HSE06 on r2SCAN geometries gives the O atom (of those within 4 Å) whose 1s level changes most at an O vacancy (charge 0) in amorphous InGaZnO4 of low density (5.53 g/cm³) (remark: such values missed their lab check; a learned potential made the glass; some sites may ionize in a larger cell; some sites include a lasting rearrangement of the glass) a size of the quadrupole coupling C_Q of ¹⁷O (mean over the 4 sites where it's bonded to 1 In and 2 Ga) of 5.61 MHz and a size of the quadrupole coupling C_Q of ¹⁷O (mean over the 7 sites where it's bonded to 1 In, 1 Ga and 1 Zn) of 4.50 MHz.
LAK on r2SCAN geometries gives the O atom (of those within 4 Å) whose 1s level changes most at an O vacancy holding one H (charge +1) in amorphous 10:1:1 indium-gallium-zinc oxide (remark: such values missed their lab check; a learned potential made the glass) a size of the quadrupole coupling C_Q of ¹⁷O (mean over 12 sites) of 2.52 MHz, a size of the quadrupole coupling C_Q of ¹⁷O (lowest of 12 sites) of 1.21 MHz, a size of the quadrupole coupling C_Q of ¹⁷O (highest of 12 sites) of 5.08 MHz, a scatter (1σ) of the size of the quadrupole coupling C_Q of ¹⁷O (over 12 sites) of 1.29 MHz, a size of the quadrupole coupling C_Q of ¹⁷O (mean over the 3 sites where it's bonded to 3 In) of 3.77 MHz and a size of the quadrupole coupling C_Q of ¹⁷O (mean over the 3 sites where it's bonded to 4 In) of 2.10 MHz.
DFT-r2SCAN gives the O atom (of those within 4 Å) whose 1s level changes most at an O vacancy (charge +2) in amorphous 3:1:1 indium-gallium-zinc oxide (remark: such values missed their lab check; a learned potential made the glass; some sites aren't minima in HSE06; some sites include a lasting rearrangement of the glass) a size of the quadrupole coupling C_Q of ¹⁷O (mean over 16 sites) of 3.92 MHz, a size of the quadrupole coupling C_Q of ¹⁷O (lowest of 16 sites) of 1.25 MHz, a size of the quadrupole coupling C_Q of ¹⁷O (highest of 16 sites) of 6.85 MHz, a scatter (1σ) of the size of the quadrupole coupling C_Q of ¹⁷O (over 16 sites) of 1.64 MHz, a size of the quadrupole coupling C_Q of ¹⁷O (mean over the 3 sites where it's bonded to 2 In and 1 Ga) of 5.62 MHz and a size of the quadrupole coupling C_Q of ¹⁷O (mean over the 3 sites where it's bonded to 3 In) of 5.69 MHz.
HSE06 on r2SCAN geometries gives a hydroxyl's O at interstitial H (charge +1) in amorphous In<sub>2</sub>O<sub>3</sub> (remark: such values missed their lab check; a learned potential made the glass; some sites aren't minima in HSE06; some sites include a lasting rearrangement of the glass) a size of the quadrupole coupling C_Q of ¹⁷O (mean over 16 sites) of 5.31 MHz, a size of the quadrupole coupling C_Q of ¹⁷O (lowest of 16 sites) of 2.82 MHz, a size of the quadrupole coupling C_Q of ¹⁷O (highest of 16 sites) of 6.74 MHz, a scatter (1σ) of the size of the quadrupole coupling C_Q of ¹⁷O (over 16 sites) of 0.96 MHz, a size of the quadrupole coupling C_Q of ¹⁷O (mean over the 4 sites where it's bonded to 2 In) of 5.45 MHz and a size of the quadrupole coupling C_Q of ¹⁷O (mean over the 11 sites where it's bonded to 3 In) of 5.31 MHz.
DFT-r2SCAN predicts that the O atom (of those within 4 Å) whose 1s level changes most at an O vacancy holding one H (charge -1; with two electrons trapped on metals) in amorphous indium zinc oxide with an atomic In:Zn ratio of 1:1 (remark: such values missed their lab check; a learned potential made the glass; most sites may ionize in a larger cell; some sites aren't minima in HSE06; most sites are probably less stable than at charge +1) has a size of the quadrupole coupling C_Q of ¹⁷O (mean over 5 sites) of 3.00 MHz, a size of the quadrupole coupling C_Q of ¹⁷O (lowest of 5 sites) of 2.53 MHz, a size of the quadrupole coupling C_Q of ¹⁷O (highest of 5 sites) of 3.38 MHz and a scatter (1σ) of the size of the quadrupole coupling C_Q of ¹⁷O (over 5 sites) of 0.37 MHz.
LAK on r2SCAN geometries gives the O atom (of those within 4 Å) whose 1s level changes most at an O vacancy holding one H (charge +1) in amorphous gallium zinc oxide with an atomic Ga:Zn ratio of 1:1 (remark: such values missed their lab check; a learned potential made the glass; some sites include a lasting rearrangement of the glass) a size of the quadrupole coupling C_Q of ¹⁷O (mean over 6 sites) of 4.00 MHz, a size of the quadrupole coupling C_Q of ¹⁷O (lowest of 6 sites) of 2.55 MHz, a size of the quadrupole coupling C_Q of ¹⁷O (highest of 6 sites) of 5.50 MHz and a scatter (1σ) of the size of the quadrupole coupling C_Q of ¹⁷O (over 6 sites) of 1.19 MHz.
DFT-r2SCAN gives the O atom (of those within 4 Å) whose 1s level changes most at an O vacancy holding two H (charge 0) in amorphous 5:1:6 indium-gallium-zinc oxide (remark: such values missed their lab check; a learned potential made the glass; some sites include a lasting rearrangement of the glass) a size of the quadrupole coupling C_Q of ¹⁷O (mean over 4 sites) of 2.27 MHz, a size of the quadrupole coupling C_Q of ¹⁷O (lowest of 4 sites) of 1.51 MHz, a size of the quadrupole coupling C_Q of ¹⁷O (highest of 4 sites) of 3.11 MHz and a scatter (1σ) of the size of the quadrupole coupling C_Q of ¹⁷O (over 4 sites) of 0.65 MHz.
DFT-r2SCAN gives the O atom (of those within 4 Å) whose 1s level changes most at an O vacancy (charge 0) in amorphous 4:2:3 indium-gallium-zinc oxide (remark: such values missed their lab check; a learned potential made the glass; some sites may ionize in a larger cell; some sites include a lasting rearrangement of the glass) a size of the quadrupole coupling C_Q of ¹⁷O (mean over 19 sites) of 3.45 MHz, a size of the quadrupole coupling C_Q of ¹⁷O (lowest of 19 sites) of 1.69 MHz, a size of the quadrupole coupling C_Q of ¹⁷O (highest of 19 sites) of 5.13 MHz, a scatter (1σ) of the size of the quadrupole coupling C_Q of ¹⁷O (over 19 sites) of 1.09 MHz, a size of the quadrupole coupling C_Q of ¹⁷O (mean over the 3 sites where it's bonded to 3 In and 1 Zn) of 2.55 MHz and a size of the quadrupole coupling C_Q of ¹⁷O (mean over the 3 sites where it's bonded to 1 In, 1 Ga and 1 Zn) of 4.51 MHz.